First-principles data

* Mg2GeO2Se2 (Cm): PBEsol lattice constant a 10.84 Å, unit-cell parameter b 9.210 Å, c 5.604 Å, mass density 3.696 g/cc, average nearest-neighbour interatomic distance 2.001 Å, β (conventional cell) 91.80 °
* LuCuNiO4 (C2/c): PBE+U net magnetization 0.00 Bohr magnetons per atom